DFT results

formula	case	theory	remark	r(Si–O) for the bond formed, product structure [Å]
methylated amorphous SiO2 (a model of SiOCH), with 2.8 Si-CH3 and 1.4 OH per nm²	reaction O-H* + SiH3(NiPr2) → O-SiH3* + HNiPr2 (SiH3(NiPr2) = (diisopropylamino)silane), 1.45 nm² cell	r²SCAN+rVV10	one patch of a glass that a learned potential made; the slab may have a lower form	1.64